{"formula": "hexagonal ZrP", "sg": "P63/mmc", "case": "r²SCAN geometry", "xc": "LAK", "product of bulk resistivity and electron mean free path for current along a, with constant mean free path [×10⁻¹⁶ Ω m²]": 21.0, "product of bulk resistivity and electron mean free path for current along c, with constant mean free path [×10⁻¹⁶ Ω m²]": 38.1, "constant-mean-free-path ρλ (harmonic mean over the three principal axes) [×10⁻¹⁶ Ω m²]": 24.7}
{"formula": "ferroelectric Pca2_1 Hf0.5Zr0.5O2(111) film sandwiched between Ru(0001) electrodes under short-circuit conditions", "case": "6 cation planes thick, ordered alloy, hcp Ru strained to fit the film, abrupt single-domain model, polarization counted from cubic fluorite, with Ta in place of all the outermost cations and 1/2 O added for each outermost cation at its top interface, polarized toward the top interface", "xc": "LDA on r2SCAN+rVV10 geometries", "remark": "the same calculation in HSE06 missed its lab check; the film became distorted at an interface", "conduction-band offset from the electrode Fermi level (P away from the interface) [eV]": 1.41, "n-type Schottky barrier with polarisation pointing towards the interface [eV]": 1.08, "hole Schottky barrier height with polarization pointing away from the interface [eV]": 2.54, "EF − EV at the interface that the polarisation points towards [eV]": 2.88}
{"formula": "a free-standing (111) film of 5 cation layers cut from polar orthorhombic (Pca21) Hf0.5Zr0.5O2", "case": "polar axis c, Hf and Zr in alternate planes, with 2 H2O taken up on each face and 1 × (H⁺ taken off on the positive face and H⁺ added on the negative face) per 45 Å² cell", "xc": "r2SCAN+rVV10", "remark": "not checked against measurements", "average Bader charge per cation in cation layer 1 from the P+ surface [e]": 2.66, "average Bader charge per cation in cation layer 2 from the P+ surface [e]": 2.67, "average Bader charge per cation in cation layer 3 from the P+ surface [e]": 2.67, "average Bader charge per cation in cation layer 4 from the P+ surface [e]": 2.67, "average Bader charge per cation in cation layer 5 from the P+ surface [e]": 2.67}
{"formula": "InGaZnO4 (amorphous)", "case": "O atom (bonded to 1 Ga and 3 Zn; to 1 Ga and 2 Zn without the defect; 3.44 Å from the defect) at interstitial H (charge -1; as a hydroxyl; nearest metals Zn at 2.4 Å, Zn at 2.5 Å, Zn at 2.6 Å, In at 2.6 Å and Ga at 2.8 Å)", "xc": "LAK on r2SCAN geometries", "remark": "such values missed their lab check; a learned potential made the glass; it may ionize in a larger cell; metals trap two of the electrons, and in HSE06 such forms are almost never as stable as charge +1", "electric quadrupole coupling constant C_Q of the O-17 nucleus [MHz]": -3.58}
{"formula": "low-k organosilicate glass (SiCOH) with a 2:3 CH3:Si ratio (Si27C18O45H54 supercell)", "case": "one HF molecule, at the minimum-energy site of one simulation cell, centre 2.61 Å from the closest atom of the guest-free glass, closest contact H···O = 1.69 Å", "xc": "r2SCAN on r2SCAN+rVV10 geometries", "remark": "not checked against measurements; the glass is a bond-switching model", "incorporation energy relative to the isolated gas species (negative if bound) [eV]": -0.42}
{"formula": "gaseous Fe(C7H7O)2 (C7H7O has SMILES CC([O-])=C1C=CC=C1)", "case": "from the crystal with space group P21/c, 4 formula units per primitive cell", "xc": "rev-vdW-DF2", "electric dipole moment [D]": 5.45, "lowest harmonic wavenumber [cm^-1]": 36, "mean distance between bonded iron and carbon atoms [Å]": 2.036}
{"formula": "SiO2 glass with six Si atoms per OH group (represented by Si36O75H6)", "case": "reaction Si-O + HF → Si-F + H-O of one molecule with one Si-O bond, at the bond with the most stable TS found", "xc": "r2SCAN on r2SCAN+rVV10 geometries", "remark": "barely checked against measurements; the glass is a bond-switching model; probably about 0.2 eV too low, to judge by coupled cluster on molecules; the attacked bond doesn't fully break", "transition-state energy above the molecule's lowest state beside the bond [eV]": 0.97}
{"formula": "clean, 2×1-reconstructed (001) face of silicon", "case": "band of the Si-Si stretch of Si bonded to two Cl and two Si (mixed with the motion of the slab's own bonds; the lower in wavenumber of 2 such; one mode per cell) at the reacting site after the step SiCl2(g) → SiCl2* (at the two atoms of one dimer (bare Si and bare Si)), computational cell 2.4 nm² in area", "xc": "rev-vdW-DF2", "remark": "not checked against measurements; the product may have lower forms; less sure, as it couples to atoms that were held", "IR intensity per cell from the dynamic dipole normal to the surface [km/mol]": 0.5}
{"formula": "hydroxyl-terminated α-Al2O3(0001), 15.3 bridging OH per nm²", "case": "reaction (O)2AlMe* + H2O → (O)2Al(OH)* + CH4 (co-reactant's ligand exchange; following O-H* + AlMe3 → O-AlMe2* + CH4 and then O-H* + O-AlMe2* → (O)2AlMe* + CH4; the grafted Al is bonded to one Al, two O and one OH of the surface), slab model with a 1.37 nm² lateral cell", "xc": "transition-state theory on r2SCAN+rVV10", "remark": "this method missed its lab check on barriers; a higher saddle may lie on the way", "log10 of the number of barrier crossings per second per free site from the gas at 1 Torr, 100 °C": -4.9, "log10 of the number of barrier crossings per second per free site from the gas at 1 Torr, 200 °C": -3.5, "log10 of the number of barrier crossings per second per free site from the gas at 1 Torr, 300 °C": -2.6, "log10 of the number of barrier crossings per second per free site from the gas at 1 Torr, 400 °C": -2.0, "log10 of the rate coefficient in s⁻¹ for crossing the barrier out of the adsorbed state at 100 °C": -3.1, "log10 of the rate coefficient in s⁻¹ for crossing the barrier out of the adsorbed state at 200 °C": 0.0}
{"formula": "Co(CH3N(CH2)CH2CH2N(CH3)CH3) adsorbed on Si-terminated CoSi2(111)", "xc": "rev-vdW-DF2", "C–C bond length in the adsorbate [Å]": 1.53}
{"formula": "alpha-Si3N4", "case": "substitutional Y on the Si site (Y_{Si}), 6c Wyckoff site, 4 N neighbors, mean distance 1.74 Å", "xc": "r²SCAN", "Q_Bader(Y), q = +2 [e]": 2.13, "Q_Bader(Y), q = 0 [e]": 2.10, "Q_Bader(Y), q = -1 [e]": 2.03}
{"formula": "wurtzite AlN", "sg": "P63mc", "case": "Y migration by the vacancy mechanism, path: the lowest for long-range travel within one plane, on Al's site, paired with a vacancy of Al, charge -3", "xc": "r²SCAN", "remark": "a rival form or path lies close; not checked against measurements", "activation volume for migration (positive when the barrier increases with pressure) [Å^3]": -0.2, "biaxial strain sensitivity of the activation energy for migration, (001) plane, tension positive [meV/%]": 205, "min. dE_m/dε over orientations (uniaxial stress ∥ [100], tensile ε > 0) [meV/%]": 7, "(∂Em/∂ε)_max over orientations, uniaxial stress along [100], tension positive [meV/%]": 180}